Simulation summary

Task: estimate the DFT (r2SCAN) result for Dy₃Ga₂ (I4/mcm).
Answer: atomic volume 25 Å3/atom

Q: What does DFT (r2SCAN) give for SmAsSe (P4/nmm)?
A: The atomic volume is 23 Å3/atom.

Q: What does r2SCAN+U give for SrMnSeO6 (P312)?
A: The atomic volume is 13 Å3/atom.

Q: What does r2SCAN+U give for KCoPO4·H2O (Pc)?
A: The atomic volume is 11 Å3/atom.